Computed values

Within r2SCAN ΔSCF on r2SCAN+rVV10 geometries, a surface Ti atom (bonded to 5 O and H, and to C of the adsorbate; 0.7 Å below the adsorbate-free surface's top heavy atom) beside intact adsorbed AlEt3 on clean anatase TiO2(101) (coverage 0.86 per nm²) (remark: its lab check passed, but had no case like this; at best metastable, as a reacted form is lower; less sure, as electrons probably drifted into a level that the hole pulls down; less sure for a transition metal in a compound) is found to have a Ti 2p3/2 BE shift from the substrate signal of -0.33 eV and a Ti 2p3/2 final-state shift vs. the substrate line of -0.30 eV.
Within RPBE ΔSCF on r2SCAN+rVV10 geometries, a surface Ti atom (bonded to 5 N, and to Cl of the adsorbate; level with the adsorbate-free surface's top heavy atom; one of 3 alike) beside intact adsorbed WOCl4 on bare (100) face of TiN (coverage 0.86 per nm²) (remark: its lab check passed, but had no case like this) is found to have a Ti 2p3/2 BE shift from the substrate signal of 0.25 eV.